Q: What does HSEsol give for Hf4Mo (Fmmm)?
A: The density of states within about 0.2 eV of the Fermi level is 1.069 states/eV per atom and the energy relative to the R-3m structure is 147.3 meV/atom.

Q: What does DFT (LDA) give for SnTe2 (P-3m1)?
A: The density of states within about 0.2 eV of the Fermi level is 0.573 states/eV per atom and the mean Fermi velocity is 8.400 10⁵ m/s.

Task: estimate the DFT (r2SCAN) result for CaNiSi2 (P63/mmc).
Answer: density of states within about 0.2 eV of the Fermi level 0.293 states/eV per atom

Task: estimate the GFN1-xTB (tight binding) result for 2H-niobium disulfide (P63/mmc) (remark: doubtful: it relaxed to a cell whose proportions differ from the given one's by over 8%).
Answer: density of states within about 0.2 eV of the Fermi level 1.386 states/eV per atom

Q: What does DFT (PBEsol) give for YRh2Al2 (I4/mmm) (at the lattice parameters of YCo2Al2)?
A: The density of states within about 0.2 eV of the Fermi level is 0.526 states/eV per atom, the shear modulus (Hill average) is 30.43 GPa, the Young's modulus (Hill average) is 87.11 GPa, the elastic constant C11 is 241.0 GPa, the elastic constant C12 is 170.2 GPa and the elastic constant C13 is 210.5 GPa.

Task: estimate the DFT (PBEsol) result for In2B2NAs3 (Amm2) (3 GPa) (remark: doubtful).
Answer: density of states within about 0.2 eV of the Fermi level 0.462 states/eV per atom

Task: estimate the r2SCAN+D3(BJ) result for 1T-hafnium ditelluride (-0.8% uniaxial strain parallel to [11-20]).
Answer: density of states within about 0.2 eV of the Fermi level 0.172 states/eV per atom, mean Fermi velocity 3.824 10⁵ m/s, energy relative to the unstrained cell 0.487 meV/atom and uniaxial stress, positive in tension -0.617 GPa

Task: estimate the DFT (PBEsol) result for NiZn7 (Fm-3m).
Answer: density of states within about 0.2 eV of the Fermi level 0.255 states/eV per atom